gaseous TeOF⁻, singlet, anion of: fluorooxotellurium by ωB97X-D3(BJ) → Te partial atomic charge (Hirshfeld) -0.07 e, O partial atomic charge (Hirshfeld) -0.57 e, F partial atomic charge (Hirshfeld) -0.35 e
decomposition of adsorbed Ru(CO)<sub>2</sub> to adsorbed Ru(CO) and adsorbed CO on Ru(0001) with 11.8 preadsorbed O atoms per nm², 1.02 nm² cell by RPBE//rev-vdW-DF2 (remark: this method puts whole depositions too far uphill) → reaction energy with each species adsorbed separately -0.21 eV
gaseous dmp, name: 3-dimethylaminopropyl radical by r2SCAN-D4//ωB97X-D3(BJ) (remark: not checked against measurements) → vertical ionization potential 7.60 eV, adiabatic ionization energy (rearranged cation) 5.13 eV, vertical detachment energy of the anion 0.31 eV
elemental silicon-I, Ge interstitial, net spin 0 μB at charge +2 and 1 μB at charge +1 by HISS (remark: one charge is never the lowest (negative U); from an extrapolated curve; such values missed their lab check) → structural relaxation energy of the q = +1 state from the atomic positions of the q = +2 state 0.18 eV, electron–phonon coupling strength (Huang–Rhys factor) in charge state +1, from the geometry of charge state +2 15
SiO<sub>2</sub>/Si(001) stack (structure 2), O dangling bond (backed by one Si) (charge -1; 2.6 Å into the amorphous SiO2 from the interface; nearest its centre are O at 0.0 Å, Si at 1.6 Å and Si at 1.8 Å) in a stack by PBEsol on HSE06 geometries (remark: atoms' shifts narrowly missed their lab check; one small model of the interface) → initial-state shift in the 1s binding energy of one oxygen atom caused by the defect centered 0.0 Å away -2.23 eV, initial-state shift in the 2p binding energy of one silicon atom caused by the defect centered 1.6 Å away -1.40 eV, initial-state shift in the 2p binding energy of one silicon atom caused by the defect centered 1.8 Å away -1.06 eV, initial-state shift in the 1s binding energy of one oxygen atom caused by the defect centered 2.3 Å away -1.65 eV, initial-state shift in the 1s binding energy of one oxygen atom caused by the defect centered 2.4 Å away -1.29 eV, initial-state shift in the 1s binding energy of one oxygen atom caused by the defect centered 2.5 Å away -1.28 eV
WSi2 (I4/mmm) by r²SCAN → mean net Bader charge per W atom 0.10 e, mean net Bader charge per Si atom -0.05 e
amorphous InGaZnO4 of low density (5.53 g/cm³), Ga atom (neighbours O at 1.82, 1.82, 1.85 and 1.91 Å; nearest metal In at 2.99 Å; 2.52 Å from the defect) at interstitial H (charge +1; as a hydroxyl; nearest metals Zn at 2.4 Å, Ga at 2.5 Å, Ga at 2.5 Å, In at 2.6 Å and In at 3.0 Å) by HSE06 ΔSCF on r2SCAN geometries (remark: not checked against measurements; a learned potential made the glass; without the cell's charged background, about 0.2 eV higher per unit of positive charge) → E<sub>B</sub>(Ga 2p) − ⟨E<sub>B</sub>(Ga 2p, defect-free film)⟩ 0.75 eV
gaseous In(NCO), name: (isocyanato)indium by ωB97M-V//ωB97X-D3(BJ) → weight of In-centered 5p orbitals in the relaxed anion's excess-electron orbital 96 %, root-mean-square (RMS) radius of the orbital occupied by the extra electron in the geometry-optimized anion 2.7 Å
SiF<sub>2</sub>N(CH<sub>3</sub>)<sub>2</sub>(a) → SiFN(CH<sub>3</sub>)<sub>2</sub>(a) + F(a) on the Si-terminated (112) face of the tetragonal polymorph of MoSi<sub>2</sub> by RPBE//rev-vdW-DF2 (remark: not checked against measurements; the surface itself rearranges) → reaction energy with each species adsorbed separately 0.13 eV
HCOOH on amorphous SiO<sub>2</sub> with fluorine at 4.1 per nm², coverage 0.69 per nm², intact by r2SCAN+rVV10 (remark: one small patch, and a learned potential made the glass; the surface is metastable, as it has a lower form) → H-bond distance (shortest), adsorbate O-H donor, H···O acceptor 2.02 Å, largest Δd(C-O) on adsorption -0.013 Å, largest Δd(O-H) on adsorption 0.008 Å, largest Δd(C-H) on adsorption 0.000 Å
m-hafnium(IV) oxide, Au interstitial, in its lowest form at each charge by DD-r2SCAN (remark: not checked against measurements) → lowest diagonal component of the elastic dipole tensor in its principal axes, for charge state +1 and a Fermi level at the valence band edge (positive if it swells the crystal) 10.6 eV, intermediate principal value of the elastic dipole tensor (positive = expansive) for charge state +1, Fermi level at the VBM 14.5 eV, largest elastic dipole eigenvalue at charge +1, Fermi energy at the valence-band maximum (positive if the lattice expands) 23.4 eV
rutile germanium(IV) oxide, Ga-for-Ge substitution, charge -1, no free-carrier scattering, averaged over directions by HSE06 (partly with r2SCAN force constants) + T-matrix and Boltzmann transport (remark: the same calculation in r2SCAN missed its lab check on dopants that give free carriers; the defect's scattering is probably a little low) → κ<sub>lat</sub>(300 K) at a defect concentration of 1×10¹⁷ cm⁻³ 52.5 W/(m·K), phononic thermal conductivity at 300 K with 1 × 10¹⁸ defects per cubic centimeter 52.4 W/(m·K), κ<sub>lat</sub>(300 K) at a defect concentration of 1×10¹⁹ cm⁻³ 52.2 W/(m·K), phononic thermal conductivity at 300 K with 1 × 10²⁰ defects per cubic centimeter 50.4 W/(m·K), phononic thermal conductivity at 300 K with 1 × 10²¹ defects per cubic centimetre 40.3 W/(m·K)